According to r²SCAN+U, LiAc3Fe2O9 in P-3m1 has a resistivity times mean free path along worst axis of 177 ×10⁻¹⁶ Ω m² and a spin polarisation of current of 100 %.
According to r²SCAN+rVV10, C12H6Li2O4 in P21/c has a mean Bader charge (Li) of 0.91 e, a mean Bader charge (H) of 0.08 e, a mean Bader charge (C) of 0.26 e and a mean Bader charge (O) of -1.35 e.
At the r²SCAN+rVV10 level, Zn(C2NF3)2(AsF6)2 in P21/c shows a mean electron effective mass of 2.10 electron masses.
At the r²SCAN+U+rVV10 level, KMnInBr4 in P21/m shows an energy above hull of 62 meV/atom and a density of 3.80 g/cm³.